Calculated properties

Task: estimate the r²SCAN result for TaAsP (space group Cm, monoclinic).
Answer: mean distance from Ta to its 11 nearest neighbours 2.809 Å